DFT results

Within HISS, a sheet of NbMoSe3Te (Pmn21) (2 layers) is found to have a theoretical E_gap of 0.00 eV.